With PET-MAD-S 1.6 (machine-learned potential), we obtain for ordered Cd0.5Zn0.5S0.75Se0.25 [P3m1, No. 156] a shear modulus (Hill average) of 22.02 GPa, a Young's modulus (Hill average) of 59.08 GPa, an elastic constant C11 of 89.36 GPa, an elastic constant C12 of 48.02 GPa, an elastic constant C13 of 42.13 GPa and an elastic constant C33 of 118.0 GPa. With MACE-MPA-0 (machine-learned potential), we obtain for Cu5V [Cmmm, No. 65] a shear modulus (Hill average) of 49.46 GPa, a Young's modulus (Hill average) of 131.5 GPa, a Poisson's ratio (Hill average) of 0.329, a longitudinal speed of sound in a polycrystal of 4.879 km/s, a transverse speed of sound in a polycrystal of 2.464 km/s and an elastic Debye temperature of 354.1 K. With PET-OMat-S (machine-learned potential), we obtain for GaHf2Nb [Cmcm, No. 63] a shear modulus (Hill average) of 44.23 GPa, a Young's modulus (Hill average) of 118.3 GPa, a Poisson's ratio (Hill average) of 0.337, a longitudinal speed of sound in a polycrystal of 4.007 km/s, a transverse speed of sound in a polycrystal of 1.986 km/s and an elastic Debye temperature of 247.7 K. With PET-OMat-S (machine-learned potential), we obtain for Co2NPdV [P4/mmm, No. 123] a shear modulus (Hill average) of 90.95 GPa, a Young's modulus (Hill average) of 234.9 GPa, an elastic constant C11 of 303.8 GPa, an elastic constant C12 of 128.4 GPa, an elastic constant C13 of 104.7 GPa and an elastic constant C33 of 412.7 GPa. Calculations on CaGa2Mg5 [Immm, No. 71] with PET-OMAD-S (machine-learned potential) yield a shear modulus (Hill average) of 20.89 GPa, a Young's modulus (Hill average) of 53.16 GPa, a Poisson's ratio (Hill average) of 0.273, a longitudinal speed of sound in a polycrystal of 4.930 km/s, a transverse speed of sound in a polycrystal of 2.756 km/s and an elastic Debye temperature of 322.5 K. With MACE-MPA-0 (machine-learned potential), we obtain for AgCoInMg [P-42m, No. 111] a shear modulus (Hill average) of 30.36 GPa, a Young's modulus (Hill average) of 81.32 GPa, an elastic constant C11 of 104.5 GPa, an elastic constant C12 of 74.33 GPa, an elastic constant C13 of 77.18 GPa and an elastic constant C33 of 93.06 GPa. Calculations on Pd7Ag [Fm-3m] with GFN1-xTB (tight binding) yield a shear modulus (Hill average) of 16.00 GPa, a Young's modulus (Hill average) of 46.29 GPa, an elastic constant C11 of 150.7 GPa, an elastic constant C12 of 141.0 GPa, an elastic constant C44 of 33.58 GPa and a Poisson's ratio (Hill average) of 0.447. Calculations on O6SbY3 [R-3, No. 148] with DFT (r2SCAN) yield a shear modulus (Hill average) of 55.89 GPa, a Young's modulus (Hill average) of 148.4 GPa, an elastic constant C11 of 225.2 GPa, an elastic constant C12 of 91.67 GPa and an elastic constant C13 of 114.8 GPa. Calculations on LuMg3N3O3Sc2 [C2/m, No. 12] with SevenNet-0 (machine-learned potential) yield a shear modulus (Hill average) of 88.09 GPa, a Young's modulus (Hill average) of 224.0 GPa, a Poisson's ratio (Hill average) of 0.272, a longitudinal speed of sound in a polycrystal of 7.330 km/s, a transverse speed of sound in a polycrystal of 4.104 km/s and an elastic Debye temperature of 605.7 K. With DFT-PBEsol, we obtain for PbB2S4 [I422] a shear modulus (Hill average) of 28.32 GPa, a Young's modulus (Hill average) of 72.10 GPa, an elastic constant C11 of 80.70 GPa, an elastic constant C12 of 34.72 GPa and an elastic constant C13 of 24.94 GPa. With MACE-MPA-0 (machine-learned potential), we obtain for CoNi3Ru2Si6 [P4mm, No. 99] a shear modulus (Hill average) of 68.94 GPa, a Young's modulus (Hill average) of 182.6 GPa, an elastic constant C11 of 215.4 GPa, an elastic constant C12 of 184.8 GPa, an elastic constant C13 of 108.9 GPa and an elastic constant C33 of 326.0 GPa. With PET-OMAD-S (machine-learned potential), we obtain for As2In3Sb [Immm, No. 71] a shear modulus (Hill average) of 22.04 GPa, a Young's modulus (Hill average) of 58.87 GPa, a Poisson's ratio (Hill average) of 0.335, a longitudinal speed of sound in a polycrystal of 3.555 km/s, a transverse speed of sound in a polycrystal of 1.769 km/s and an elastic Debye temperature of 204.3 K. Calculations on Al3Ti4V [I4/mmm, No. 139] (in the unit cell of Ti4VGa3) with DFT-PBEsol yield a shear modulus (Hill average) of 55.29 GPa, a Young's modulus (Hill average) of 147.2 GPa, an elastic constant C11 of 258.8 GPa, an elastic constant C12 of 41.36 GPa, an elastic constant C13 of 136.3 GPa and an elastic constant C33 of 164.6 GPa. With PET-MAD-S 1.6+D3(BJ) (machine-learned potential), we obtain for AlVO4 [I41/amd] a shear modulus (Hill average) of 65.18 GPa, a Young's modulus (Hill average) of 176.5 GPa, an elastic constant C11 of 326.2 GPa, an elastic constant C12 of 95.41 GPa, an elastic constant C13 of 183.4 GPa and an elastic constant C33 of 236.0 GPa. Calculations on Se6Si5 [C2/m, No. 12] with MACE-MPA-0 (machine-learned potential) yield a shear modulus (Hill average) of 23.64 GPa, a Young's modulus (Hill average) of 56.01 GPa, a Poisson's ratio (Hill average) of 0.185, a longitudinal speed of sound in a polycrystal of 3.761 km/s, a transverse speed of sound in a polycrystal of 2.338 km/s and an elastic Debye temperature of 276.2 K. With rVV10, we obtain for HfSSe7Sn3 [Cm, No. 8] a shear modulus (Hill average) of 15.57 GPa, a Young's modulus (Hill average) of 40.19 GPa and a Poisson's ratio (Hill average) of 0.290.